DFT results

crystal, space group, case, functional, remark, A_iso(¹³⁹La) [MHz], anisotropic ¹³⁹La hyperfine coupling constant b (A∥ = a + 2b) [MHz]
hexagonal lanthanum sesquioxide, -, "Hᵢ-Al_La, charge 0, spin 1/2, about C1 symmetry, nucleus: La with 7 O at 2.33 to 2.75 Å, 3.86 Å from the atom with the most spin", hybrid DFT (HSE06), this charge is never the stable one; the cell is far too small for this state; the isotropic part lacks core polarization, 23.2, -0.36
HfSiO4, I41/amd, "La on Hf's site next to P on Si's site, charge -1, spin 1/2, about C1 symmetry, nucleus: La with 8 O at 2.31 to 2.49 Å, part of the defect, 3.84 Å from the atom with the most spin", r2SCAN on HSE06 geometries, this charge is never the stable one; the isotropic part lacks core polarization, 3.46, 0.39